{"compound": "tetragonal GeO₈Zr₃", "space_group": "I-42m, No. 121", "method": "HSE06 hybrid DFT", "computed energy gap [eV]": 5.74}
{"compound": "tetragonal GeScSe", "space_group": "P4/nmm, No. 129", "system": "(001) surface plane", "method": "r2SCAN meta-GGA", "remark": "on (001), O next to Sc, H to Se", "DFT-r2SCAN reaction barrier for H₂O dissociation from the adsorbed molecular precursor [eV]": 1.41, "dissociative adsorption barrier of gas-phase H₂O (r2SCAN) [eV]": 0.87, "E_FS(H₂O dissociation, adjacent fragments, r²SCAN) [eV]": 0.71, "TS energy for H₂O bond scission calculated with the r2SCAN meta-GGA [eV]": 0.871}
{"compound": "hexagonal AsKZn", "space_group": "P6₃/mmc, No. 194", "method": "r²SCAN+rVV10", "magnetic moment [μB per atom]": 0.00}
{"compound": "Fe2GeO5", "space_group": "P-1", "method": "r²SCANh", "magnetic moment [μB per atom]": 0.00}
{"compound": "rhombohedral In₃ScSe₆", "space_group": "R3, No. 146", "method": "r2SCAN meta-GGA", "V/N [A^3/atom]": 25.5}
{"compound": "trigonal Hg₅SeTe₄", "space_group": "P3m1, No. 156", "method": "r²SCAN+rVV10", "volumetric mass density [g/cm^3]": 7.87, "formation energy ΔE_cp relative to the most competing phases [meV/atom]": 21, "E_coh [eV/atom]": 1.80, "density of states at the Fermi level [per eV per atom]": 0.02}
{"compound": "trigonal Ge₄MgO₉", "space_group": "P321, No. 150", "method": "HSE06 hybrid DFT", "computed energy gap [eV]": 4.26}
{"compound": "orthorhombic Cd₂HgS₂Se", "space_group": "Cmc2₁, No. 36", "system": "(100) surface plane", "method": "band alignment (HSE06, as a correction to r²SCAN+rVV10)", "energy difference E_C − E(H⁺/H₂) at pH 7 (HSE06, vacuum scale) [eV]": -0.93, "HSE06 driving force for water oxidation at pH 7 [eV]": 1.09, "min(HER margin, OER margin) at pH = 7 (HSE06, most stable surface) [eV]": -0.93}
{"compound": "Lu15InV16O64", "space_group": "I-4m2", "method": "HSE06 hybrid DFT", "computed energy gap [eV]": 4.49}
{"compound": "orthorhombic TeTi₂", "space_group": "Pnma, No. 62", "system": "no spin", "method": "r2SCAN meta-GGA", "volumetric mass density [g/cm^3]": 6.47, "E_coh [eV/atom]": 4.41, "density of states at the Fermi level [per eV per atom]": 0.603}
{"compound": "Sc5Rh2In4", "space_group": "Pbam", "system": "(010) surface", "method": "r2SCAN meta-GGA", "E_surf [J/m²]": 1.36}
{"compound": "orthorhombic PbS₂Sn", "space_group": "Pmc2₁, No. 26", "method": "optB86b-vdW", "E_form [eV/atom]": -0.56}